First-principles data

We ran PBEsol on monoclinic Co₃NiB₄ [Cm] and found that its DOS near E_F (about ±0.4 eV) is 0.434 states/eV per atom and its energy of mixing ΔE_mix (reference states: NiB and CoB, both in space group Cmcm) is -3.913 meV per atom. When tetragonal Ca₃PClI₂ [P4/mmm] is calculated with PET-OMAD-S (machine-learned potential), the isotropic shear modulus μ (Hill approximation) is 23.61 GPa, the Young's modulus (Voigt–Reuss–Hill average) is 58.44 GPa, the C11 is 89.38 GPa, the C12 is 15.06 GPa, the C13 is 11.43 GPa and the C33 is 80.31 GPa. When a (11-20)-oriented hexagonal ordered LiBaP₀.₅Sb₀.₅ surface [P-6m2] (4.7 Å film) is calculated with r²SCAN+D4 (remark: doubtful: it includes the strain energy of another functional's geometry), the surface energy γ is 0.6 J/m2. We ran PBEsol on a (010)-oriented orthorhombic MoCS surface [Cmc2₁] (20.2 Å film) and found that its DOS near E_F (about ±0.2 eV) is 0.414 states/eV per atom.